## BaAg2BiSb in P4/nmm
r²SCAN+rVV10 results
energy of formation: -0.56 eV/atom

## BaW6O18 in C2/m
r²SCAN+U results
energy of formation: -2.33 eV/atom

## La2Pd3AgGa4 in P-4m2
DFT (r2SCAN) results
energy of formation: -0.76 eV/atom

## C10H16O4S2 in P-1
r²SCAN+rVV10 results
energy of formation: -0.34 eV/atom

## GaAl14Ge in Amm2
DFT (r2SCAN) results
energy of formation: 0.07 eV/atom

## BaSrNi4Si2 in P-6m2
DFT (r2SCAN) results
energy of formation: -0.46 eV/atom

## KLYF in P21/c
DFT (r2SCAN) results
energy of formation: -3.81 eV/atom

## KCeBr4 in C2/m
r²SCAN+rVV10 results
energy of formation: -2.06 eV/atom

## K2[B(OH)3](C2O4) in Pnma
r²SCAN+rVV10 results
energy of formation: -1.68 eV/atom

## Na3In2RhO6 in C2/m
DFT (r2SCAN) results
energy of formation: -1.70 eV/atom

## TaNbRhIr in I-4m2
DFT (r2SCAN) results
energy of formation: -0.56 eV/atom

## MgNb4VO12 in P1
r²SCAN+U results
energy of formation: -2.91 eV/atom

## NiVSe4 in P2/m
r²SCAN+rVV10 results
energy of formation: -0.53 eV/atom

## CaY3Ru in P21/m
DFT (r2SCAN) results
energy of formation: -0.17 eV/atom

## ScCuAu in I4mm
DFT (r2SCAN) results
energy of formation: -0.58 eV/atom

## TlCuOsO5 in C2/c
r²SCAN+U results
energy of formation: -0.99 eV/atom

## Hf4AuAl3 in Pmm2
DFT (r2SCAN) results
energy of formation: -0.46 eV/atom

## Cs2Co3RhF12 in C2/m
r²SCAN+U results
energy of formation: -2.42 eV/atom

## TlCuZrTeS2 in Cmcm
r²SCAN+rVV10 results
energy of formation: -0.97 eV/atom

## Au2Sb2Te in Cmc21
r²SCAN+rVV10 results
energy of formation: 0.01 eV/atom

## C12H17BO4S in P-1
r²SCAN+rVV10 results
energy of formation: -0.34 eV/atom

## ScZr3Fe8 in R3m
DFT (r2SCAN) results
energy of formation: -0.21 eV/atom

## V3SiS6 in P63/mcm
DFT (r2SCAN) results
energy of formation: -0.91 eV/atom

## NiSnTeO6 in P-31c
r²SCAN+U results
energy of formation: -1.40 eV/atom

## Rb2Pd3US6 in Fmmm
DFT (r2SCAN) results
energy of formation: -1.14 eV/atom

## V4Rh5Pt4 in I4/m
DFT (r2SCAN) results
energy of formation: -0.48 eV/atom

## Tutton salt K2Cu(SeO4)2·6H2O
DFT (r2SCAN) results
energy of formation: -1.11 eV/atom

## C15H8OCl4 in P1
r²SCAN+rVV10 results
energy of formation: -0.08 eV/atom

## C14H32I4P2Se2 in P-1
r²SCAN+rVV10 results
energy of formation: -0.19 eV/atom

## Sc8ZnGa2 in C2/m
DFT (r2SCAN) results
energy of formation: -0.31 eV/atom

## YPtAl4Ge2 in R-3m
DFT (r2SCAN) results
energy of formation: -0.74 eV/atom

## La6Cu2Au in Immm
DFT (r2SCAN) results
energy of formation: -0.24 eV/atom